Computed values

Calculations on one Cd atom on free-standing monolayer h-BN with a single N vacancy (where it lands from above, in a periodic sheet of 71 atoms) with r²SCAN+rVV10 yield a top filled electronic level, measured from the vacuum level on the side where the atom sits of -3.87 eV and an energy of the lowest unoccupied state referenced to the atom-side vacuum level of -2.66 eV.
Calculations on atomic N adlayer on Si-terminated NiSi2(111) (1.15 nm² of surface per periodic cell) with optB88-vdW//rev-vdW-DF2 (remark: not checked against measurements; the surface itself rearranges; may be far too high, as forms that rebuild the surface were set aside) yield an average formation energy per adsorbate at a coverage of 9.5 nm⁻², relative to gas-phase N2 of -0.33 eV.